Simulation summary

Bi₄LaNa₂Pd (P4/nmm) | r2SCAN+rVV10 | maximum directional plasma frequency ωp,max: 5.78 eV | range of the plasma energy ħω_p over all directions (highest minus lowest): 4.17 eV
AuLi₂Pt (I4/mmm) | r2SCAN+rVV10 | maximum directional plasma frequency ωp,max: 8.51 eV | range of the plasma energy ħω_p over all directions (highest minus lowest): 4.02 eV
CoIRuY₂ (P6₃mc) | r2SCAN+rVV10 | maximum directional plasma frequency ωp,max: 2.13 eV | ωp,mid/ωp,min: 1.7
C₂Hf₃In MAX phase | r2SCAN+rVV10 | maximum directional plasma frequency ωp,max: 4.33 eV | range of the plasma energy ħω_p over all directions (highest minus lowest): 2.84 eV
Cu4TeS3 (P-43m) | r2SCAN+rVV10 | maximum directional plasma frequency ωp,max: 3.73 eV | range of the plasma energy ħω_p over all directions (highest minus lowest): 0.00 eV
C₄Nb₃Sc (P4/mmm) | r2SCAN+rVV10 | maximum directional plasma frequency ωp,max: 5.51 eV | range of the plasma energy ħω_p over all directions (highest minus lowest): 1.67 eV
NiTaTe5 (Cmcm) | r2SCAN+rVV10 | maximum directional plasma frequency ωp,max: 4.13 eV | mean plasma frequency ωp,∥ parallel to the layers: 3.52 eV
GaO₂Pd (R3̄m) | r2SCAN+rVV10 | maximum directional plasma frequency ωp,max: 4.72 eV | range of the plasma energy ħω_p over all directions (highest minus lowest): 3.63 eV